ZrSnPtSe₅S in Cm
functional: MS1
remark: doubtful: it includes the strain energy of another functional's geometry
ΔE_mix vs. Cm ZrSnPtS₆ and Cm ZrSnPtSe₆: 7.502 meV/atom

ZrSnPtSe4S2 in Cm
functional: GGA-PBEsol
remark: doubtful: it includes the strain energy of another functional's geometry
ΔE_mix vs. Cm ZrSnPtS₆ and Cm ZrSnPtSe₆: 3.159 meV/atom